Calculations on polar orthorhombic (Pca21) Hf0.75Zr0.25O2 with Ca on 6.25% of the cation sites and compensating vacancies on 3.12% of the O sites (stress-free, one quasi-random Hf23Zr7Ca2O62 cell, uniform polarization reversal with the polar and spacer layers swapping roles) with LDA (remark: the same calculation in r2SCAN+rVV10 missed its lab check; real films switch at far lower fields) yield a forward intrinsic coercive field (maximum-slope estimate from the switching path) of 9.0 MV/cm and an ideal coercive field from the steepest point of the switching energy profile, backward of 3.7 MV/cm.
With r²SCAN, we obtain for the polar Pca2₁ phase of Hf$_{0.5}$Zr$_{0.5}$O$_{2}$ doped with N on 3.12% of anion sites and compensated by vacancies on 1.56% of O sites ((111) film, 0% biaxial strain, Hf$_{16}$Zr$_{16}$O$_{61}$N$_{2}$ SQS cell, homogeneous polarization switching with polar and spacer layers interchanged) (remark: the same calculation in r2SCAN+rVV10 missed its lab check; real films switch at far lower fields) a forward intrinsic coercive field (maximum-slope estimate from the switching path) of 12.4 MV/cm and an ideal coercive field from the steepest point of the switching energy profile, backward of 8.3 MV/cm.
With GGA-PBEsol, we obtain for polar orthorhombic (Pca21) HfO2 with Lu on 6.25% of the cation sites and compensating vacancies on 1.56% of the O sites ((001) film at -2% biaxial strain, one quasi-random Hf30Lu2O63 cell, uniform polarization reversal through the tetragonal structure) (remark: the same calculation in r2SCAN+rVV10 missed its lab check; real films switch at far lower fields) a forward intrinsic coercive field (maximum-slope estimate from the switching path) of 14.5 MV/cm and an ideal coercive field from the steepest point of the switching energy profile, backward of 12.2 MV/cm.
Calculations on the polar Pca2₁ phase of ZrO$_{2}$ with 3.12 cat.% Sc and Cl on 1.56% of anion sites (stress-free, single Zr$_{31}$ScO$_{63}$Cl special quasirandom structure, collective polarization reversal through the Pbcm intermediate with oxygen crossing the cation planes) with LDA (remark: the same calculation in r2SCAN+rVV10 missed its lab check; real films switch at far lower fields) yield a forward intrinsic coercive field (maximum-slope estimate from the switching path) of 13.0 MV/cm and an ideal coercive field from the steepest point of the switching energy profile, backward of 13.0 MV/cm.
Calculations on polar orthorhombic (Pca21) ZrO2 with uncompensated vacancies on 1.56% of the O sites ((001) film at 0% biaxial strain, Zr32O63 cell, uniform polarization reversal with oxygen crossing the cation planes, through Pbcm) with LDA (remark: the same calculation in r2SCAN+rVV10 missed its lab check; real films switch at far lower fields) yield a forward intrinsic coercive field (maximum-slope estimate from the switching path) of 13.7 MV/cm and an ideal coercive field from the steepest point of the switching energy profile, backward of 13.6 MV/cm.
Calculations on the polar o-phase of Hf$_{0.5}$Zr$_{0.5}$O$_{2}$ (Pca2_1) with Si substituting 3.12% of the cations and 3.12% of the O sites left vacant without charge compensation (stress-free, single Zr$_{16}$Hf$_{15}$SiO$_{62}$ special quasirandom structure, collective polarization reversal through the Pbcm intermediate with oxygen crossing the cation planes) with r²SCAN+rVV10 (remark: this method missed its lab check; real films switch at far lower fields) yield a forward intrinsic coercive field (maximum-slope estimate from the switching path) of 16.3 MV/cm and an ideal coercive field from the steepest point of the switching energy profile, backward of 12.2 MV/cm.
Calculations on the polar Pca2₁ phase of HfO$_{2}$ with 12.5 cat.% Y and compensating vacancies on 3.12% of O sites ((001) film, 0% biaxial strain, Hf$_{28}$Y$_{4}$O$_{62}$ SQS cell, homogeneous polarization switching via the tetragonal phase) with LDA (remark: the same calculation in r2SCAN+rVV10 missed its lab check; the tetragonal structure is distorted; real films switch at far lower fields) yield a forward intrinsic coercive field (maximum-slope estimate from the switching path) of 10.1 MV/cm and an ideal coercive field from the steepest point of the switching energy profile, backward of 7.5 MV/cm.
With r²SCAN, we obtain for tin-doped Hf$_{0.5}$Zr$_{0.5}$O$_{2}$ in the polar Pca2_1 phase, Sn on 6.25% of cation sites ((001) film, +2% biaxial strain, Hf$_{15}$Zr$_{15}$Sn$_{2}$O$_{64}$ SQS cell, homogeneous polarization switching with polar and spacer layers interchanged) (remark: the same calculation in r2SCAN+rVV10 missed its lab check; real films switch at far lower fields) a forward intrinsic coercive field (maximum-slope estimate from the switching path) of 26.3 MV/cm and an ideal coercive field from the steepest point of the switching energy profile, backward of 29.5 MV/cm.
Calculations on wz-Al$_{0.75}$Sc$_{0.25}$N alloyed with P at an anion fraction of 2.08% (zero pressure, single Al$_{36}$Sc$_{12}$PN$_{47}$ SQS realization, uniform (no nucleation or domain walls) switching through the layered hexagonal structure) with GGA-PBEsol (remark: the same calculation in r2SCAN+rVV10 missed its lab check; real films switch at far lower fields) yield a forward intrinsic coercive field (maximum-slope estimate from the switching path) of 15.2 MV/cm and an ideal coercive field from the steepest point of the switching energy profile, backward of 14.7 MV/cm.
Calculations on titanium-doped HfO$_{2}$ in the polar Pca2_1 phase, Ti on 12.5% of cation sites ((001) film, 0% biaxial strain, Hf$_{28}$Ti$_{4}$O$_{64}$ SQS cell, homogeneous polarization switching with polar and spacer layers interchanged) with LDA (remark: the same calculation in r2SCAN+rVV10 missed its lab check; real films switch at far lower fields) yield a forward intrinsic coercive field (maximum-slope estimate from the switching path) of 22.5 MV/cm and an ideal coercive field from the steepest point of the switching energy profile, backward of 22.8 MV/cm.
Calculations on o-ZrO$_{2}$ (Pca2_1) anion-codoped with N (1.56% of the anion sites) and H (1.56% of the anion sites) (stress-free Zr$_{32}$O$_{62}$NH supercell, uniform polarization switching with interchange of the polar and nonpolar layers) with LDA (remark: the same calculation in r2SCAN+rVV10 missed its lab check; real films switch at far lower fields) yield a forward intrinsic coercive field (maximum-slope estimate from the switching path) of 10.0 MV/cm and an ideal coercive field from the steepest point of the switching energy profile, backward of 8.4 MV/cm.
With r²SCAN, we obtain for the polar Pca2₁ phase of Hf$_{0.5}$Zr$_{0.5}$O$_{2}$ with 12.5 cat.% Sc and compensating vacancies on 3.12% of O sites ((111) film, 0% biaxial strain, Hf$_{14}$Zr$_{14}$Sc$_{4}$O$_{62}$ SQS cell, homogeneous polarization switching via the tetragonal phase) (remark: the same calculation in r2SCAN+rVV10 missed its lab check; real films switch at far lower fields) a forward intrinsic coercive field (maximum-slope estimate from the switching path) of 6.7 MV/cm and an ideal coercive field from the steepest point of the switching energy profile, backward of 6.2 MV/cm.
With LDA, we obtain for Hf$_{0.5}$Zr$_{0.5}$O$_{2}$:(Sr,Ta) in the polar Pca2₁ phase, on 6.25% and 12.5% of cation sites respectively (stress-free, single Hf$_{13}$Zr$_{13}$Ta$_{4}$Sr$_{2}$O$_{64}$ special quasirandom structure, collective polarization reversal through the Pbcm intermediate with oxygen crossing the cation planes) (remark: the same calculation in r2SCAN+rVV10 missed its lab check; real films switch at far lower fields) a forward intrinsic coercive field (maximum-slope estimate from the switching path) of 14.6 MV/cm and an ideal coercive field from the steepest point of the switching energy profile, backward of 16.8 MV/cm.
Calculations on the polar Pca2₁ phase of HfO$_{2}$ doped with N on 3.12% of anion sites and compensated by vacancies on 1.56% of O sites ((111) film, biaxial strain of +2%, Hf$_{32}$O$_{61}$N$_{2}$ cell, uniform switching in which the structure passes through the tetragonal phase) with r²SCAN (remark: the same calculation in r2SCAN+rVV10 missed its lab check; the tetragonal structure is distorted; real films switch at far lower fields) yield a forward intrinsic coercive field (maximum-slope estimate from the switching path) of 12.8 MV/cm and an ideal coercive field from the steepest point of the switching energy profile, backward of 12.0 MV/cm.
Calculations on ZrO$_{2}$, polar orthorhombic phase (Pca21) ((011) film at +3% in-plane biaxial strain, single-domain switching, cross-plane oxygen motion through Pbcm) with GGA-PBEsol (remark: the same calculation in r2SCAN+rVV10 missed its lab check; real films switch at far lower fields) yield a forward intrinsic coercive field (maximum-slope estimate from the switching path) of 13.0 MV/cm and an ideal coercive field from the steepest point of the switching energy profile, backward of 13.1 MV/cm.
With GGA-PBEsol, we obtain for the polar Pca2₁ phase of Hf$_{0.5}$Zr$_{0.5}$O$_{2}$ with 3.12 cat.% Y and H on 1.56% of anion sites (all stresses relaxed to zero, one SQS model Zr$_{16}$Hf$_{15}$YO$_{63}$H, homogeneous (not domain-wall) switching with polar and spacer layers swapped) (remark: the same calculation in r2SCAN+rVV10 missed its lab check; another path to the same state is lower; real films switch at far lower fields) a forward intrinsic coercive field (maximum-slope estimate from the switching path) of 16.8 MV/cm and an ideal coercive field from the steepest point of the switching energy profile, backward of 15.3 MV/cm.